First-principles data

In2Al4N5P [P3m1, trigonal] / PET-OMat-S (machine-learned potential) / heat of formation: -0.7 eV atom⁻¹
Cu4TiTe4 [I-42m, tetragonal], under uniaxial strain of -0.75% in the [110] direction / DFT-r2SCAN (remark: without LO-TO splitting) / highest-frequency Γ mode without LO–TO splitting: 281 1/cm